non-crystalline LaAlO3, one Ar atom; PBE0-D3(BJ) on r²SCAN+rVV10 geometries (remark: not checked against measurements; a learned potential made the glass; in some cells counted from a lower form of the glass, or a structure isn't fully relaxed); energy of solution at the energetically preferred site (w.r.t. the free gas, negative means bound, median of 5 model cells): 0.80 eV
amorphous As2Se3, one NO molecule; r²SCAN on r²SCAN+rVV10 geometries (remark: not checked against measurements; a learned potential made the glass; the search can miss sites where the gas takes an electron or reacts); energy of solution at the energetically preferred site (w.r.t. the free gas, negative means bound, median of 5 model cells): -0.10 eV